crystal  symmetry  case  method  result
Sn<sub>2</sub>Si<sub>3</sub>C<sub>4</sub>Ge  R3m  at 3 gigapascals  r2SCAN  electronic DOS in a window of about ±0.2 eV centered on the Fermi energy 0.097 states/eV per atom
FeSi  Pm-3m  -2% biaxial strain in the (111) plane  rev-vdW-DF2  electronic DOS in a window of about ±0.2 eV centered on the Fermi energy 0.342 states/eV per atom; ⟨v<sub>F</sub>⟩ 1.572 10⁵ m/s; elastic strain energy 9.216 meV/atom; average in-plane normal stress (+ tensile, − compressive) -7.725 GPa
CaFe2Al3  P4/mmm  on the lattice of CaRu2Al3  PBEsol  electronic DOS in a window of about ±0.2 eV centered on the Fermi energy 0.841 states/eV per atom; spin polarization near the Fermi level -34.39 %; largest local magnetic moment (spin contribution) 1.732 Bohr magnetons
PtAl<sub>3</sub>  P-3m1  constrained to the CuAl<sub>3</sub> lattice  WC  electronic DOS in a window of about ±0.2 eV centered on the Fermi energy 0.383 states/eV per atom; ⟨v<sub>F</sub>⟩ 7.807 10⁵ m/s